compound, space group, functional, volume per atom [A^3/atom]
In₃Zn₃Ag₃TiZr₂, No. 35, MACE-MPA-0 (machine-learned potential), 18.7